formula  symmetry  system  method  result
PbAt2  P63mc  sheet, 1 layer  DFT-PBEsol  electron affinity 3.9 eV
CoPtNi3  R3m  (11-20) surface, 7.7 Å film  HSEsol  density of states within about 0.2 eV of the Fermi level 0.222 states/eV per atom; spin polarisation near the Fermi level -10.60 %; largest spin moment on one atom 2.218 μB
(010) ordered AgTe0.5S1.5 surface  Cc  11.4 Å thin film  DFT-HSE06  electron affinity 3.3 eV
W4Ta3  I4/mmm  -  HISS  density of states within about 0.4 eV of the Fermi level 0.516 states/eV per atom
ZrS2IBr  P-1  -  TM  electron effective mass 2.17 electron masses
Al3Fe6Zr2Hf  Immm  -  DFT-PBEsol  calculated band gap 0.0 eV
BaLiSb  P63/mmc  substitutional Na on the Li site, 1 in every 8 substituted  DFT-r2SCAN  substitution energy 0.5 eV
In7GaAsSb7  Cm  S substituting for Sb (site 1 of 7), 1 in 21  PET-OMat-S (machine-learned potential)  substitution energy -0.5 eV